{"formula": "Pd3Au2Ga2", "sg": "C2/m", "xc": "r2SCAN", "formation enthalpy [eV atom⁻¹]": -0.39}
{"formula": "In3AlP2Sb2", "sg": "P3m1", "case": "(10-10) plane strained biaxially by +1%, remaining dimensions unchanged", "xc": "r2SCAN", "E_strained − E_unstrained [meV atom⁻¹]": 2.311, "avg. in-plane stress (+ = tension) [GPa]": 1.284}
{"formula": "PbCdSe2", "sg": "P6_3mc", "xc": "GLLB-SC", "hole effective mass (harmonic mean over directions) [m_e]": 1.307}
{"formula": "Li2CdGeS3Te", "sg": "Cm", "xc": "r2SCAN", "theoretical direct band gap [eV]": 1.909}